Within DFT-r2SCAN, a missing P atom in zinc blende GaP (overall spin moment 0 μB when the defect charge is +1, 1 μB when it is 0) (remark: one charge is never the lowest (negative U); this method missed its lab check) is found to have a (1+/0) level relative to the valence band maximum of 0.99 eV and a (1+/0) level's depth below the conduction band minimum of 0.86 eV. Interstitial Mo in wurtzite AlN in P63mc (neutral) was studied in PBEsol (partly with r2SCAN force constants) + T-matrix (remark: not checked against measurements; from a small supercell, whose images affect the defect strongly), where its lowest phonon resonance frequency (sharp or broad resonance) in the scattering phase shifts equals 6.4 THz. An O atom (bonded to 2 Ga and 1 Zn; 3.20 Å from the defect) (the lower in shift of 2 such) at an O vacancy (charge 0; the missing O was bonded to 2 Ga and 1 Zn; nearest metals Zn at 1.6 Å, Ga at 1.7 Å, Ga at 1.7 Å, Ga at 3.2 Å and Ga at 3.7 Å) in amorphous Ga-Zn oxide (Ga:Zn = 5:1) was studied in DFT-r2SCAN (remark: not checked against measurements; a learned potential made the glass; with the core hole its sign may differ), where its ΔEB(O 1s, initial state) with respect to the pristine-film O average equals -0.30 eV and its ΔEB(O 1s, initial state) with respect to the same site in the defect-free cell equals -0.24 eV. A Cd substitutional on P in MoP in P-6m2 (chemical potentials bounded by the elemental phases or spontaneous vacancy formation, competing compounds not considered) was studied in DFT-r2SCAN (remark: not checked against measurements), where its dissolution energy of Cd from bulk Cd (Mo-rich) equals 2.62 eV and its dissolution energy of Cd from bulk Cd (P-rich) equals 4.03 eV. Within harmonic transition-state theory on optB88-vdW//rev-vdW-DF2, *SiICH3 → *CH3 + *SiI on the Si-terminated (110) facet of Mo5Si3 (remark: the same calculation in rev-vdW-DF2 missed its lab check on barriers) is found to have a lg(k_fwd/s⁻¹) at 200 °C of -4.4, a lg(k_fwd/s⁻¹) at 300 °C of -1.5, a lg(k_fwd/s⁻¹) at 400 °C of 0.6 and a log₁₀(k_−1/s⁻¹), reverse step, per site with θ = 1 for each reacting adsorbate, T = 300 °C of 1.8. An O atom (bonded to 1 In and 3 Zn; 3.56 Å from the defect) at an O vacancy (charge +2; the missing O was bonded to 1 In and 4 Zn; nearest metals Zn at 2.0 Å, Zn at 2.1 Å, Zn at 2.3 Å, In at 2.4 Å and Zn at 3.0 Å) in amorphous In-Zn oxide (In:Zn = 1:3) was studied in DFT-r2SCAN (remark: not checked against measurements; a learned potential made the glass; includes a lasting rearrangement of the glass; without the cell's charged background, about 0.2 eV higher per unit of positive charge; with the core hole its sign may differ), where its ΔEB(O 1s, initial state) with respect to the pristine-film O average equals -0.36 eV and its ΔEB(O 1s, initial state) with respect to the same site in the defect-free cell equals -0.29 eV. An isolated 3.12 nm thick (111) slab of AuAl2 in Fm-3m (27-atomic-layer slab, Al-terminated on both sides, unrelaxed spacing of 0.87 Å to the subsurface Au layer, T = 300 K, transport along [10-1], projected onto atomic spheres) was studied in DFT-r2SCAN, where its relative surface-state contribution to the ballistic conductance (states with over 75% weight within 5 Å of the surface) equals 2 %. Ca on Ga's site in GaAl3P4 in P-43m (an ordered alloy) was studied in DFT-HSE06 (remark: a further charge may be stable; not checked against measurements), where its most positive thermodynamically stable charge state equals 0.00 e and its lower end of the stable charge-state range equals -1 e. Within DFT-r2SCAN, an In atom (bonded to 5 O; 2.79 Å from the defect) at interstitial H (charge -1; as a hydroxyl; nearest metals Ga at 2.3 Å, Zn at 2.6 Å, Ga at 2.6 Å, In at 2.8 Å and In at 2.8 Å) in a-In–Ga–Zn–O with cation ratio In:Ga:Zn = 2:1:3 (remark: not checked against measurements; a learned potential made the glass; metals trap two of the electrons, and in HSE06 such forms are almost never as stable as charge +1; includes a lasting rearrangement of the glass; without the cell's charged background, about 0.2 eV higher per unit of positive charge; with the core hole its sign may differ) is found to have a ΔEB(In 1s, initial state) with respect to the pristine-film In average of -0.15 eV and a ΔEB(In 1s, initial state) with respect to the same site in the defect-free cell of -0.05 eV. a short-circuited ZrB2(0001)/Hf0.5Zr0.5O2(001)/ZrB2(0001) capacitor with a polar Pca2_1 film and Zr-terminated electrodes (8 cation planes thick, ordered alloy, AlB2-type ZrB2 strained to fit the film, abrupt single-domain model, polarization counted from cubic fluorite, polarized from bottom to top, with one O moved from the film's outermost layer into the electrode at the top interface, one per 79 Å², neutral cell) was studied in spin-polarized r2SCAN+rVV10 on geometries relaxed without spin (remark: the same calculation in r2SCAN+rVV10 missed its lab check; the moved atom left the layer that it was put in; the film became distorted at an interface), where its total-energy change for uptake of that oxygen atom by the electrode equals 0.13 eV. Within PBE0-D3(BJ) on r2SCAN+rVV10 geometries, the reaction Te-O + H2O → Te-OH + H-O of one molecule with one Te-O bond in amorphous TeO2 (at one 2.11 Å bond picked for a low transition state, with the attacked Te bonded to 4 O, and the leaving O to 2 Te at an angle of 125° to the bond) (remark: the same calculation in r2SCAN+rVV10 missed its lab check on reaction energies; a learned potential made the glass; other bonds change too) is found to have an E(product) − E(empty glass) − E(free molecule) of 0.06 eV. the vapor-phase ligand metathesis of RhF6 with Zn(C2H5)2 giving Rh(C2H5)F5 and Zn(C2H5)F was studied in PW6B95-D3(BJ)//ωB97X-D3(BJ) (remark: not checked against measurements), where its relative enthalpy of the transition state at 298 K, quartet path, step 2/2, versus separated reactants equals -397.3 kJ mol⁻¹.